Computed values

DFT (r2SCAN) predicts that Fe2Pd9Sc (P4/mmm, no. 123) has a J_s of 0.58 T and a spin polarization P at the Fermi energy of -29 %.
hybrid DFT (HSE06) gives Cs6PoO6 (R-3) a computed E_g^dir of 2.68 eV, a computed E_gap with SO coupling of 2.70 eV and a computed minimum direct band gap with spin-orbit coupling of 2.70 eV.
DFT (r2SCAN) predicts that Hf2InPt2Sb (I-42d, no. 122) has a density of states effective mass for electrons of 1.5 m₀, a conduction-band effective DOS at room temperature of 4.6e+19 cm⁻³, an energy offset of the second conduction band from the first of 0.00 eV, a hole mass of 0.72 m₀, a m*_DOS,h of 2.3 m₀ and a valence band effective density of states N_v at room temperature of 9e+19 cm⁻³.
DFT (r2SCAN) gives copper(II) monofluorophosphate (P-1, no. 2) an elastic tensor component C11 of 189 GPa, an elastic tensor component C12 of 27.8 GPa, an elastic tensor component C13 of 23.5 GPa, an elastic tensor component C22 of 54.3 GPa, an elastic tensor component C23 of 16.3 GPa and an elastic tensor component C33 of 32.2 GPa.